DFT results

formula & space group & case & method & remark & result \\
\hline
monoclinic TiSn$_{3}$S$_{4}$Se$_{4}$ & C2/m, no. 12 & neutral antisite tin on the selenium sublattice, 24-atom supercell & GGA-PBEsol & - & density of states within about 0.4 eV of the Fermi level 0.286 states/eV per atom \\
orthorhombic ZrPtSi$_{2}$ & Pmc2$_{1}$, no. 26 & - & rVV10 & - & density of states within about 0.4 eV of the Fermi level 0.466 states/eV per atom \\
Nb3MoN4 & Pmm2 & - & r2SCAN meta-GGA & - & density of states within about 0.4 eV of the Fermi level 0.241 states/eV per atom \\
trigonal Ge$_{3}$C & P3m1, no. 156 & bismuth incorporated on the germanium sublattice (site 6 of 6), 1 out of 24 & DFT-LDA & - & density of states within about 0.4 eV of the Fermi level 0.241 states/eV per atom \\
Bi2TaNb3Ge4Sb2 & I4mm & - & r2SCAN meta-GGA & - & density of states within about 0.4 eV of the Fermi level 0.263 states/eV per atom \\
tetragonal Ti$_{2}$AuCu & P4mm, no. 99 & - & r2SCAN meta-GGA & - & density of states within about 0.4 eV of the Fermi level 0.535 states/eV per atom \\
Fe2P-type Pd$_{2}$Ge & - & - & r2SCAN meta-GGA & - & density of states within about 0.4 eV of the Fermi level 0.236 states/eV per atom \\
monoclinic ordered W$_{0.5}$Mo$_{0.5}$Si$_{2}$ & P2$_{1}$/m, no. 11 & - & r2SCAN meta-GGA & - & density of states within about 0.4 eV of the Fermi level 0.091 states/eV per atom \\
hexagonal MgAl$_{3}$B$_{8}$ & P6/mmm, no. 191 & lead incorporated on the magnesium sublattice, 1 out of 4 & GGA-PBE & doubtful: the k-mesh, or the interpolation on it, may be too coarse & density of states within about 0.4 eV of the Fermi level 0.129 states/eV per atom \\
SiSn & P1 & neutral H interstitial, 32-atom cell & GGA-PBE & - & density of states within about 0.4 eV of the Fermi level 0.127 states/eV per atom \\
trigonal PtTe$_{2}$ & P$\bar{3}$m1, no. 164 & bismuth incorporated on the tellurium sublattice, 1 out of 18 & DFT-LDA & - & density of states within about 0.4 eV of the Fermi level 0.368 states/eV per atom \\
monoclinic HfW$_{2}$TiSi$_{4}$ & Pm, no. 6 & arsenic incorporated on the silicon sublattice (site 1 of 8), 1 out of 16 & r2SCAN meta-GGA & - & density of states within about 0.4 eV of the Fermi level 0.487 states/eV per atom \\
MoCrAl & I4mm & - & r2SCAN meta-GGA & doubtful & density of states within about 0.4 eV of the Fermi level 0.715 states/eV per atom \\
Si5C3Ge2 & R3m & neutral C-on-Si antisite (site 5 of 5), 30-atom cell & DFT-LDA & - & density of states within about 0.4 eV of the Fermi level 0.216 states/eV per atom \\
rhombohedral Ge1 Hg1 O3 & R32 & - & rSCAN & - & density of states within about 0.4 eV of the Fermi level 0.022 states/eV per atom \\
TiMoAl4 & Amm2 & - & r2SCAN+rVV10 & - & density of states within about 0.4 eV of the Fermi level 0.569 states/eV per atom \\
orthorhombic NiGe & - & - & AM05 & - & density of states within about 0.4 eV of the Fermi level 0.314 states/eV per atom \\
triclinic Ta$_{2}$NbWO$_{8}$ & P$\bar{1}$, no. 2 & - & GGA-PBEsol & - & density of states within about 0.4 eV of the Fermi level 0.425 states/eV per atom \\
hexagonal MoB$_{2}$ & P6$_{3}$/mmc, no. 194 & carbon incorporated on the boron sublattice (site 2 of 3), x_C = 12.5% & GGA-PBE & - & density of states within about 0.4 eV of the Fermi level 0.420 states/eV per atom \\
trigonal Sn$_{2}$SiGe$_{3}$ & P3m1, no. 156 & neutral interstitial germanium, 24-atom supercell & DFT-LDA & - & density of states within about 0.4 eV of the Fermi level 0.190 states/eV per atom \\
cubic CsTiF$_{3}$ & Pm$\bar{3}$m, no. 221 & neutral vacant cesium site, 40-atom supercell & vdW-DF-cx & doubtful & density of states within about 0.4 eV of the Fermi level 0.585 states/eV per atom; spin polarisation near the Fermi level 99.99 % \\
ordered TaW0.5Mo0.5P2 & No. 38 & neutral C_i defect, 24-atom simulation cell & GGA-PBEsol & - & density of states within about 0.4 eV of the Fermi level 0.327 states/eV per atom \\
triclinic Ir$_{7}$Pt & P$\bar{1}$, no. 2 & gold incorporated on the platinum sublattice, 1 out of 4 & GGA-PBE & - & density of states within about 0.4 eV of the Fermi level 1.089 states/eV per atom \\
trigonal PtSeTe & P3m1, no. 156 & antimony incorporated on the platinum sublattice, x_Sb = 25% & GGA-PBEsol & - & density of states within about 0.4 eV of the Fermi level 0.401 states/eV per atom \\
trigonal FeCoNi & P3m1, no. 156 & platinum incorporated on the iron sublattice, 1 out of 9 & GGA-PBEsol & - & density of states within about 0.4 eV of the Fermi level 1.201 states/eV per atom; spin polarisation near the Fermi level -49.75 %; net spin moment of the cell 40.79 μB; largest spin moment on one atom 2.439 μB \\
Si4Ge3Sn & P3m1 & - & LAK & - & density of states within about 0.4 eV of the Fermi level 0.051 states/eV per atom \\
ZrTi3NbN5 & I4mm & - & rev-vdW-DF2 & - & density of states within about 0.4 eV of the Fermi level 0.414 states/eV per atom \\
Ta2WPtSi3Ge & Pm & - & revPBE & - & density of states within about 0.4 eV of the Fermi level 0.569 states/eV per atom \\
trigonal Mo$_{3}$NbS$_{4}$Se$_{4}$ & P3m1, no. 156 & iodine incorporated on the selenium sublattice (site 1 of 4), 1 out of 12 & PBE+D3(BJ) & - & density of states within about 0.4 eV of the Fermi level 0.272 states/eV per atom \\
KLaTa2O6 & Cmmm & P substituting for O (site 1 of 3), 1 in 18 & GGA-PBE & - & density of states within about 0.4 eV of the Fermi level 0.285 states/eV per atom \\
tetragonal TiHf$_{2}$C$_{2}$N & I4mm, no. 107 & neutral vacant nitrogen site, 30-atom supercell & GGA-PBEsol & - & density of states within about 0.4 eV of the Fermi level 0.228 states/eV per atom \\
hexagonal Ti$_{3}$Co$_{3}$GeSi$_{2}$ & P$\bar{6}$, no. 174 & - & GGA-PBE & - & density of states within about 0.4 eV of the Fermi level 0.788 states/eV per atom \\